1. CdAlGaSe4 in I-4: r²SCAN volumetric mass density 4.780 g/cc, average distance from each atom to its closest neighbor 2.442 Å, unit-cell parameter a 5.821 Å, length of lattice vector c 10.76 Å, mean interatomic distance between gallium and its 4 nearest neighbouring atoms 2.421 Å, mean interatomic distance between aluminum and its 4 nearest neighbouring atoms 2.402 Å